Computed values

Calculations on the surface step CH$_{3}$NC(CH$_{3}$)O* + O* → CH$_{3}$C(O)NCH$_{2}$* + OH* on the (10-15) face of ruthenium with r²SCAN+rVV10//rev-vdW-DF2 (remark: not checked against measurements) yield a reaction energy (each species adsorbed separately) of 0.37 eV.